Calculated properties

formula & symmetry & system & method & remark & result \\
\hline
Sr2FeO2F2 & I4/mmm & -3.6% uniaxial strain along [110], other dimensions held & PBEsol & - & density of states N(E) averaged over approximately E$_F$ ± 0.2 eV 0.329 states/eV per atom; electron spin polarization in an energy window around E$_F$ -61.18 %; maximum local spin moment 2.389 μB \\
orthorhombic Hf$_3$BN$_2$ & Immm & (001) in-plane biaxial strain of -0.75% & r2SCAN & - & density of states N(E) averaged over approximately E$_F$ ± 0.2 eV 0.208 states/eV per atom; strain-induced change in total energy 2.358 meV/atom; mean in-plane stress σ$_∥$ (positive = tensile) -4.135 GPa \\
Ba2Sb & I4/mmm & -1.5% uniaxial strain along [110] & r2SCAN & doubtful & density of states N(E) averaged over approximately E$_F$ ± 0.2 eV 0.461 states/eV per atom \\
Ag3Si & Cmmm & - & LDA & - & density of states N(E) averaged over approximately E$_F$ ± 0.2 eV 0.305 states/eV per atom \\
rhombohedral Sr$_2$Ca & R-3m & - & r2SCAN & - & density of states N(E) averaged over approximately E$_F$ ± 0.2 eV 1.347 states/eV per atom; mean Fermi velocity ⟨v$_F$⟩ 3.181 10⁵ m/s; isotropically averaged Drude plasma energy 3.323 eV; free-carrier plasma energy in the ab plane 3.191 eV; unscreened plasma frequency along c 3.572 eV; ⟨ρλ⟩ (orientational average) 18.05 10⁻¹⁶ Ω m² \\
orthorhombic CoTeI & Pmmn & pressure: 2 GPa & HSE06 & - & density of states N(E) averaged over approximately E$_F$ ± 0.2 eV 0.200 states/eV per atom \\
Ti3CuZn2 & P4/mmm & - & HSE06 & - & density of states N(E) averaged over approximately E$_F$ ± 0.2 eV 0.476 states/eV per atom; electron spin polarization in an energy window around E$_F$ 6.88 %; maximum local spin moment 0.827 μB \\
trigonal PtAl$_5$ & P-3m1 & - & OFR2 & - & density of states N(E) averaged over approximately E$_F$ ± 0.2 eV 0.382 states/eV per atom \\
hexagonal BaAuP & P6$_3$/mmc & - & PBEsol & - & density of states N(E) averaged over approximately E$_F$ ± 0.2 eV 0.153 states/eV per atom; ⟨ρλ⟩ (orientational average) 85.09 10⁻¹⁶ Ω m²; ρ$_{0λ}$ within the basal plane 70.08 10⁻¹⁶ Ω m²; ρλ along the c-axis 148.9 10⁻¹⁶ Ω m² \\
orthorhombic PdCd & Pnma & - & TM & - & density of states N(E) averaged over approximately E$_F$ ± 0.2 eV 0.409 states/eV per atom \\
tetragonal LaAuSb$_2$ & P4/nmm & - & BEEF-vdW & doubtful & density of states N(E) averaged over approximately E$_F$ ± 0.2 eV 0.360 states/eV per atom \\
Ba2FeO2F2 & I4/mmm & on the lattice of Sr2FeO2F2 & r2SCAN & - & density of states N(E) averaged over approximately E$_F$ ± 0.2 eV 0.106 states/eV per atom; electron spin polarization in an energy window around E$_F$ -48.39 %; maximum local spin moment 3.281 μB \\
hexagonal ZrWS$_4$ & P-6m2 & - & rVV10 & - & density of states N(E) averaged over approximately E$_F$ ± 0.2 eV 0.336 states/eV per atom; shear modulus (VRH average) 26.29 GPa; polycrystalline Young's modulus (Hill) 67.39 GPa; Poisson's ratio (Voigt–Reuss–Hill average) 0.282 \\
rhombohedral La$_4$Sc & R-3m & pressure: 1 GPa & PBEsol & - & density of states N(E) averaged over approximately E$_F$ ± 0.2 eV 1.662 states/eV per atom \\
hexagonal Ti$_4$AlGeN$_2$ & P-6m2 & - & AM05 & - & density of states N(E) averaged over approximately E$_F$ ± 0.2 eV 0.444 states/eV per atom \\
cubic CoPdAs & F-43m & cell parameters taken from RuPdAs & SOGGA & - & density of states N(E) averaged over approximately E$_F$ ± 0.2 eV 0.883 states/eV per atom; mean Fermi velocity ⟨v$_F$⟩ 2.928 10⁵ m/s; maximum local spin moment 0.000 μB \\